{"formula": "F atom transfer from adsorbed SiHF2 to the Si-terminated C54-TiSi2(111) surface, leaving SiHF*", "xc": "rev-vdW-DF2", "TS F···Si distance (bond cleavage) [Å]": 2.21, "TS imaginary mode frequency with a frozen slab (absolute value) [cm^-1]": 106, "net Bader charge on the adsorbate in the activated complex [e]": -0.83, "zero-point energy contribution to the forward activation barrier [eV]": -0.03}
{"formula": "the reaction cyclo[C(CCH)CHCHCHCHCH]* + O* → cyclo[C(CCH)CCHCHCHCH]* + OH* on Mo(110)", "xc": "harmonic transition-state theory on optB88-vdW//rev-vdW-DF2", "remark": "the same calculation in rev-vdW-DF2 missed its lab check on barriers", "lg(kf/s⁻¹) at 200 °C, site-normalised, unit coverages": -5.3, "lg(kf/s⁻¹) at 300 °C, site-normalised, unit coverages": -2.1, "lg(kf/s⁻¹) at 400 °C, site-normalised, unit coverages": 0.1, "log10 of the reverse rate constant in s⁻¹ at 300 °C, per site at unit coverages": 9.0}